{"formula": "Ti3Ni", "sg": "Pm-3m", "xc": "PET-OMat-S (machine-learned potential)", "remark": "doubtful: the cell and its end members may not have kept one structure", "energy of mixing from Ti and Ni in the Fm-3m structure [meV/atom]": -122.2}